Computed values

zirconium disilicide [Cmcm, No. 63] (0.2 at.% excess Si) was studied in PBEsol + transition-state theory with r²SCAN vibrations (remark: the same calculation in r2SCAN missed its lab check on diffusion in compounds; a lower path may exist), where its Arrhenius activation energy at 300 °C of the net-transport (not tracer) diffusivity of whole formula units (along b) equals 5.34 eV, its log10 of the net-transport (not tracer) diffusivity of whole formula units in cm²/s at 100 °C (along b) equals -74.8, its log10 of the net-transport (not tracer) diffusivity of whole formula units in cm²/s at 300 °C (along b) equals -49.6 and its log10 of the net-transport (not tracer) diffusivity of whole formula units in cm²/s at 400 °C (along b) equals -42.6.

palladium silicide [P-62m, No. 189] (0.2 at.% excess Pd) was studied in RPBE + transition-state theory with r²SCAN vibrations (remark: the same calculation in r2SCAN missed its lab check on diffusion in compounds; may not be converged with the cell's size; the crystal distorts easily, so it may depend on the cell; a lower path may exist), where its Arrhenius activation energy at 300 °C of the net-transport (not tracer) diffusivity of whole formula units (along c) equals 0.54 eV.

Within RPBE + transition-state theory with r²SCAN vibrations, rhodium silicide [Pnma, No. 62] (0.2 at.% excess Si) (remark: the same calculation in r2SCAN missed its lab check on diffusion in compounds; a lower path may exist) is found to have a Arrhenius activation energy at 300 °C of the net-transport (not tracer) diffusivity of whole formula units (along a) of 2.94 eV, a log10 of the net-transport (not tracer) diffusivity of whole formula units in cm²/s at 100 °C (along a) of -41.5, a log10 of the net-transport (not tracer) diffusivity of whole formula units in cm²/s at 300 °C (along a) of -28.1 and a log10 of the net-transport (not tracer) diffusivity of whole formula units in cm²/s at 400 °C (along a) of -24.2.

Within PBEsol + transition-state theory with r²SCAN vibrations, yttrium monosilicide [Cmcm, No. 63] (0.2 at.% excess Si) (remark: the same calculation in r2SCAN missed its lab check on diffusion in compounds; a lower path may exist) is found to have a Arrhenius activation energy at 300 °C of the net-transport (not tracer) diffusivity of whole formula units (along a) of 2.91 eV, a log10 of the net-transport (not tracer) diffusivity of whole formula units in cm²/s at 100 °C (along a) of -41.8, a log10 of the net-transport (not tracer) diffusivity of whole formula units in cm²/s at 300 °C (along a) of -28.0 and a log10 of the net-transport (not tracer) diffusivity of whole formula units in cm²/s at 400 °C (along a) of -24.2.

Ru2Si [Pnma] (0.2 at.% excess Ru) was studied in RPBE + transition-state theory with r²SCAN vibrations (remark: the same calculation in r2SCAN missed its lab check on diffusion in compounds; a lower path may exist), where its Arrhenius activation energy at 300 °C of the net-transport (not tracer) diffusivity of whole formula units (along c) equals 4.23 eV, its log10 of the net-transport (not tracer) diffusivity of whole formula units in cm²/s at 100 °C (along c) equals -54.4, its log10 of the net-transport (not tracer) diffusivity of whole formula units in cm²/s at 300 °C (along c) equals -34.8 and its log10 of the net-transport (not tracer) diffusivity of whole formula units in cm²/s at 400 °C (along c) equals -29.3.

Within PBEsol + transition-state theory with r²SCAN vibrations, Ni3Si [Pm-3m] (0.2 at.% excess Si) (remark: the same calculation in r2SCAN missed its lab check on diffusion in compounds) is found to have a Arrhenius activation energy at 300 °C of the net-transport (not tracer) diffusivity of whole formula units of 2.41 eV, a log10 of the net-transport (not tracer) diffusivity of whole formula units in cm²/s at 100 °C of -34.7, a log10 of the net-transport (not tracer) diffusivity of whole formula units in cm²/s at 300 °C of -23.3 and a log10 of the net-transport (not tracer) diffusivity of whole formula units in cm²/s at 400 °C of -20.2.

Al2La [Fd-3m] (0.2 at.% excess Al) was studied in RPBE + transition-state theory with r²SCAN vibrations (remark: the same calculation in r2SCAN missed its lab check on diffusion in compounds; a lower path may exist), where its Arrhenius activation energy at 300 °C of the net-transport (not tracer) diffusivity of whole formula units equals 1.53 eV, its log10 of the net-transport (not tracer) diffusivity of whole formula units in cm²/s at 100 °C equals -27.6, its log10 of the net-transport (not tracer) diffusivity of whole formula units in cm²/s at 300 °C equals -20.3 and its log10 of the net-transport (not tracer) diffusivity of whole formula units in cm²/s at 400 °C equals -18.3.

diplatinum silicide [I4/mmm, No. 139] (stoichiometric crystal) was studied in r²SCAN + transition-state theory with r²SCAN vibrations (remark: this method missed its lab check on diffusion in compounds; a lower path may exist), where its Arrhenius activation energy at 300 °C of the net-transport (not tracer) diffusivity of whole formula units (along c) equals 3.71 eV, its log10 of the net-transport (not tracer) diffusivity of whole formula units in cm²/s at 100 °C (along c) equals -50.3, its log10 of the net-transport (not tracer) diffusivity of whole formula units in cm²/s at 300 °C (along c) equals -32.8, its log10 of the net-transport (not tracer) diffusivity of whole formula units in cm²/s at 400 °C (along c) equals -28.0, its prefactor of the net-transport (not tracer) diffusivity of whole formula units (along c) equals 0.6 cm²/s and its activation volume of the net-transport (not tracer) diffusivity of whole formula units (along c) equals 0.84 atomic volumes.

Within PBEsol + transition-state theory with r²SCAN vibrations, Al8Mo3 [C2/m] (stoichiometric crystal, cell with β = 101°) (remark: the same calculation in r2SCAN missed its lab check on diffusion in compounds; a lower path may exist) is found to have a Arrhenius activation energy at 300 °C of the net-transport (not tracer) diffusivity of whole formula units (along a) of 5.01 eV, a log10 of the net-transport (not tracer) diffusivity of whole formula units in cm²/s at 100 °C (along a) of -65.8, a log10 of the net-transport (not tracer) diffusivity of whole formula units in cm²/s at 300 °C (along a) of -42.3 and a log10 of the net-transport (not tracer) diffusivity of whole formula units in cm²/s at 400 °C (along a) of -35.7.

Within r²SCAN + transition-state theory with r²SCAN vibrations, titanium disilicide [Cmcm, No. 63] (0.2 at.% excess Si) (remark: this method missed its lab check on diffusion in compounds; leaves out a mechanism that could be faster; a lower path may exist) is found to have a Arrhenius activation energy at 300 °C of the net-transport (not tracer) diffusivity of whole formula units (along b) of 4.67 eV, a log10 of the net-transport (not tracer) diffusivity of whole formula units in cm²/s at 100 °C (along b) of -61.7, a log10 of the net-transport (not tracer) diffusivity of whole formula units in cm²/s at 300 °C (along b) of -39.7, a log10 of the net-transport (not tracer) diffusivity of whole formula units in cm²/s at 400 °C (along b) of -33.6, a prefactor of the net-transport (not tracer) diffusivity of whole formula units (along b) of 20 cm²/s and an activation volume of the net-transport (not tracer) diffusivity of whole formula units (along b) of 1.41 atomic volumes.

Within RPBE + transition-state theory with r²SCAN vibrations, CuAl2 [I4/mcm] (0.2 at.% excess Cu) (remark: the same calculation in r2SCAN missed its lab check on diffusion in compounds; a lower path may exist) is found to have a Arrhenius activation energy at 300 °C of the net-transport (not tracer) diffusivity of whole formula units (in the basal plane) of 1.68 eV, a log10 of the net-transport (not tracer) diffusivity of whole formula units in cm²/s at 100 °C (in the basal plane) of -24.1, a log10 of the net-transport (not tracer) diffusivity of whole formula units in cm²/s at 300 °C (in the basal plane) of -16.1 and a log10 of the net-transport (not tracer) diffusivity of whole formula units in cm²/s at 400 °C (in the basal plane) of -13.9.

Mo3Al [Pm-3n, No. 223] (0.2 at.% excess Al) was studied in PBEsol + transition-state theory with r²SCAN vibrations (remark: the same calculation in r2SCAN missed its lab check on diffusion in compounds; a lower path may exist), where its Arrhenius activation energy at 300 °C of the net-transport (not tracer) diffusivity of whole formula units equals 5.52 eV, its log10 of the net-transport (not tracer) diffusivity of whole formula units in cm²/s at 100 °C equals -76.3, its log10 of the net-transport (not tracer) diffusivity of whole formula units in cm²/s at 300 °C equals -50.3 and its log10 of the net-transport (not tracer) diffusivity of whole formula units in cm²/s at 400 °C equals -43.1.

Within RPBE + transition-state theory with r²SCAN vibrations, Rh2Si [Pnma, No. 62] (stoichiometric crystal) (remark: the same calculation in r2SCAN missed its lab check on diffusion in compounds; a lower path may exist) is found to have a Arrhenius activation energy at 300 °C of the net-transport (not tracer) diffusivity of whole formula units (along c) of 3.76 eV, a log10 of the net-transport (not tracer) diffusivity of whole formula units in cm²/s at 100 °C (along c) of -50.6, a log10 of the net-transport (not tracer) diffusivity of whole formula units in cm²/s at 300 °C (along c) of -32.9 and a log10 of the net-transport (not tracer) diffusivity of whole formula units in cm²/s at 400 °C (along c) of -28.0.

Within RPBE + transition-state theory with r²SCAN vibrations, titanium monosilicide [Pnma, No. 62] (0.2 at.% excess Si) (remark: the same calculation in r2SCAN missed its lab check on diffusion in compounds; leaves out a mechanism that could be faster; a lower path may exist) is found to have a Arrhenius activation energy at 300 °C of the net-transport (not tracer) diffusivity of whole formula units (along c) of 3.81 eV, a log10 of the net-transport (not tracer) diffusivity of whole formula units in cm²/s at 100 °C (along c) of -53.2, a log10 of the net-transport (not tracer) diffusivity of whole formula units in cm²/s at 300 °C (along c) of -35.3 and a log10 of the net-transport (not tracer) diffusivity of whole formula units in cm²/s at 400 °C (along c) of -30.3.

Within PBEsol + transition-state theory with r²SCAN vibrations, Al3Y [P6_3/mmc, No. 194] (stoichiometric crystal) (remark: the same calculation in r2SCAN missed its lab check on diffusion in compounds; a lower path may exist) is found to have a Arrhenius activation energy at 300 °C of the net-transport (not tracer) diffusivity of whole formula units (along c) of 4.54 eV, a log10 of the net-transport (not tracer) diffusivity of whole formula units in cm²/s at 100 °C (along c) of -58.5, a log10 of the net-transport (not tracer) diffusivity of whole formula units in cm²/s at 300 °C (along c) of -37.1 and a log10 of the net-transport (not tracer) diffusivity of whole formula units in cm²/s at 400 °C (along c) of -31.1.

Al2Ti [Cmmm] (stoichiometric crystal, with the a axis shorter than b) was studied in RPBE + transition-state theory with r²SCAN vibrations (remark: the same calculation in r2SCAN missed its lab check on diffusion in compounds; a lower path may exist), where its Arrhenius activation energy at 300 °C of the net-transport (not tracer) diffusivity of whole formula units (along c) equals 3.79 eV, its log10 of the net-transport (not tracer) diffusivity of whole formula units in cm²/s at 100 °C (along c) equals -50.9, its log10 of the net-transport (not tracer) diffusivity of whole formula units in cm²/s at 300 °C (along c) equals -33.1 and its log10 of the net-transport (not tracer) diffusivity of whole formula units in cm²/s at 400 °C (along c) equals -28.1.

Within PBEsol + transition-state theory with r²SCAN vibrations, Al3V [I4/mmm] (stoichiometric crystal, D022 structure) (remark: the same calculation in r2SCAN missed its lab check on diffusion in compounds; a lower path may exist) is found to have a Arrhenius activation energy at 300 °C of the net-transport (not tracer) diffusivity of whole formula units (in the basal plane) of 3.88 eV, a log10 of the net-transport (not tracer) diffusivity of whole formula units in cm²/s at 100 °C (in the basal plane) of -51.9, a log10 of the net-transport (not tracer) diffusivity of whole formula units in cm²/s at 300 °C (in the basal plane) of -33.6 and a log10 of the net-transport (not tracer) diffusivity of whole formula units in cm²/s at 400 °C (in the basal plane) of -28.6.

CuAl [C2/m] (stoichiometric crystal, cell with β = 125°) was studied in PBEsol + transition-state theory with r²SCAN vibrations (remark: the same calculation in r2SCAN missed its lab check on diffusion in compounds; leaves out a mechanism that could be faster; a lower path may exist), where its Arrhenius activation energy at 300 °C of the net-transport (not tracer) diffusivity of whole formula units (along b) equals 1.74 eV, its log10 of the net-transport (not tracer) diffusivity of whole formula units in cm²/s at 100 °C (along b) equals -24.7, its log10 of the net-transport (not tracer) diffusivity of whole formula units in cm²/s at 300 °C (along b) equals -16.6 and its log10 of the net-transport (not tracer) diffusivity of whole formula units in cm²/s at 400 °C (along b) equals -14.3.

Within PBEsol + transition-state theory with r²SCAN vibrations, pentamolybdenum trisilicide [I4/mcm, No. 140] (0.2 at.% excess Mo) (remark: the same calculation in r2SCAN missed its lab check on diffusion in compounds; a lower path may exist) is found to have a Arrhenius activation energy at 300 °C of the net-transport (not tracer) diffusivity of whole formula units (in the basal plane) of 5.32 eV, a log10 of the net-transport (not tracer) diffusivity of whole formula units in cm²/s at 100 °C (in the basal plane) of -72.1, a log10 of the net-transport (not tracer) diffusivity of whole formula units in cm²/s at 300 °C (in the basal plane) of -47.0 and a log10 of the net-transport (not tracer) diffusivity of whole formula units in cm²/s at 400 °C (in the basal plane) of -40.1.

Within PBEsol + transition-state theory with r²SCAN vibrations, Al5Mo [R-3c, No. 167] (0.2 at.% excess Al) (remark: the same calculation in r2SCAN missed its lab check on diffusion in compounds; a lower path may exist) is found to have a Arrhenius activation energy at 300 °C of the net-transport (not tracer) diffusivity of whole formula units (along c) of 4.64 eV, a log10 of the net-transport (not tracer) diffusivity of whole formula units in cm²/s at 100 °C (along c) of -64.1, a log10 of the net-transport (not tracer) diffusivity of whole formula units in cm²/s at 300 °C (along c) of -42.2 and a log10 of the net-transport (not tracer) diffusivity of whole formula units in cm²/s at 400 °C (along c) of -36.1.

ditantalum silicide [I4/mcm, No. 140] (0.2 at.% excess Si) was studied in r²SCAN + transition-state theory with r²SCAN vibrations (remark: this method missed its lab check on diffusion in compounds; a lower path may exist), where its Arrhenius activation energy at 300 °C of the net-transport (not tracer) diffusivity of whole formula units (along c) equals 4.48 eV, its log10 of the net-transport (not tracer) diffusivity of whole formula units in cm²/s at 100 °C (along c) equals -65.0, its log10 of the net-transport (not tracer) diffusivity of whole formula units in cm²/s at 300 °C (along c) equals -43.8, its log10 of the net-transport (not tracer) diffusivity of whole formula units in cm²/s at 400 °C (along c) equals -38.0, its prefactor of the net-transport (not tracer) diffusivity of whole formula units (along c) equals 4e-05 cm²/s and its activation volume of the net-transport (not tracer) diffusivity of whole formula units (along c) equals 0.93 atomic volumes.

pentatitanium trisilicide [P6_3/mcm, No. 193] (0.2 at.% excess Ti) was studied in RPBE + transition-state theory with r²SCAN vibrations (remark: the same calculation in r2SCAN missed its lab check on diffusion in compounds; a lower path may exist), where its Arrhenius activation energy at 300 °C of the net-transport (not tracer) diffusivity of whole formula units (in the basal plane) equals 4.59 eV, its log10 of the net-transport (not tracer) diffusivity of whole formula units in cm²/s at 100 °C (in the basal plane) equals -61.6, its log10 of the net-transport (not tracer) diffusivity of whole formula units in cm²/s at 300 °C (in the basal plane) equals -39.9 and its log10 of the net-transport (not tracer) diffusivity of whole formula units in cm²/s at 400 °C (in the basal plane) equals -33.9.

Within RPBE + transition-state theory with r²SCAN vibrations, ruthenium aluminide [Pm-3m, No. 221] (0.2 at.% excess Al) (remark: the same calculation in r2SCAN missed its lab check on diffusion in compounds; uses lower magnetic states in which it wasn't relaxed; a lower path may exist) is found to have a Arrhenius activation energy at 300 °C of the net-transport (not tracer) diffusivity of whole formula units of 2.93 eV, a log10 of the net-transport (not tracer) diffusivity of whole formula units in cm²/s at 100 °C of -44.4, a log10 of the net-transport (not tracer) diffusivity of whole formula units in cm²/s at 300 °C of -30.6 and a log10 of the net-transport (not tracer) diffusivity of whole formula units in cm²/s at 400 °C of -26.8.

Within PBEsol + transition-state theory with r²SCAN vibrations, pentatungsten trisilicide [I4/mcm, No. 140] (0.2 at.% excess W) (remark: the same calculation in r2SCAN missed its lab check on diffusion in compounds; leaves out a mechanism that could be faster; a lower path may exist) is found to have a Arrhenius activation energy at 300 °C of the net-transport (not tracer) diffusivity of whole formula units (in the basal plane) of 5.81 eV, a log10 of the net-transport (not tracer) diffusivity of whole formula units in cm²/s at 100 °C (in the basal plane) of -80.7, a log10 of the net-transport (not tracer) diffusivity of whole formula units in cm²/s at 300 °C (in the basal plane) of -53.3 and a log10 of the net-transport (not tracer) diffusivity of whole formula units in cm²/s at 400 °C (in the basal plane) of -45.7.